Simulation summary

(11-20)-oriented InCdScO₄ surface (R3m), 3.4 Å thick film by PBE0 => conduction band minimum below the vacuum level 3.04 eV